Calculated properties

We ran r²SCAN on Lu2Ni2Ga (Immm, #71) and found that its Debye temperature from elastic wave velocities is 267.2 K. We ran PBEsol on Ta5Zr (Cmmm, #65) and found that its Debye temperature from elastic wave velocities is 237.0 K. We ran PBEsol on Sc2GaP (Cmcm, #63) and found that its Debye temperature from elastic wave velocities is 433.9 K. When NiGeF6 (R-3, #148) is calculated with r²SCAN, the Debye temperature from elastic wave velocities is 440.8 K. We ran rVV10 on H2Ba2SOI2 (Cm, #8) and found that its Debye temperature from elastic wave velocities is 158.7 K. When Rb3BrI2 (P-3m1, #164) is calculated with PBEsol, the Debye temperature from elastic wave velocities is 118.2 K. We ran PBEsol on HfTi2N2 (Immm, #71) and found that its Debye temperature from elastic wave velocities is 593.6 K. When HgCd4SSe4 (Imm2) is calculated with PBEsol, the Debye temperature from elastic wave velocities is 178.2 K. When BeCuGaS3 (Cm) is calculated with PBEsol, the Debye temperature from elastic wave velocities is 438.5 K. When ZnTl2SiSe4 (I-42m, #121) is calculated with PBEsol, the Debye temperature from elastic wave velocities is 168.4 K. When Zr2WRh (P4/mmm, #123) is calculated with PBEsol, the Debye temperature from elastic wave velocities is 301.4 K. We ran PBEsol on Sc5SbP4 (Immm, #71) and found that its Debye temperature from elastic wave velocities is 459.4 K. We ran PBEsol on Mo2ZnC (P-6m2, #187) and found that its Debye temperature from elastic wave velocities is 512.7 K. When AgSbS (Pmn2_1, #31) is calculated with PBEsol, the Debye temperature from elastic wave velocities is 172.3 K. We ran r²SCAN on CaBeSe2 (Cm, #8) and found that its Debye temperature from elastic wave velocities is 244.1 K. When SrZrP2O8 (P-3, #147) is calculated with HSE06, the Debye temperature from elastic wave velocities is 453.1 K.